First-principles data

| Compound | Symmetry | System | Method | Formation energy per atom [eV/atom] |
|---|---|---|---|---|
| monoclinic Fe2OF3 | C2/m | - | r2SCAN+U | -2.30 |
| CaRh6P4 | P-6m2 | - | r2SCAN | -0.92 |
| tetragonal K4Li2Y3H10 | I4/mmm | - | PBE | -0.42 |
| monoclinic AcSn2Br7 | Pm | - | r2SCAN+rVV10 | -1.43 |
| orthorhombic LaMnGe2 | Cmcm | - | r2SCAN | -0.68 |
| cubic Ca3SiN | Pm-3m | - | r2SCAN | -0.75 |
| LiAsO3 | Fddd | - | r2SCAN | -1.67 |
| trigonal Mg2MnPBr3 | P-3m1 | - | r2SCAN+rVV10 | -1.32 |
| Ba3GeWO8 | R3m | - | r2SCAN | -2.76 |
| tetragonal GaAlSb2 | P-4m2 | - | LDA | -0.13 |
| Cs8Lu3Al5O16 | P21 | - | r2SCAN | -2.78 |
| tetragonal Ba2Mg2Bi2O | I4/mmm | - | r2SCAN+rVV10 | -1.38 |
| orthorhombic Ni4GaGe | Pmn2_1 | - | r2SCAN | -0.30 |
| Ni6Ge2Si | P-62m | no spin | r2SCAN | -0.36 |
| Rb2BaCl4 | I-42d | - | PBE | -2.24 |
| cubic Mg2NiRu3Sn2 | Pn-3m | - | r2SCAN | -0.18 |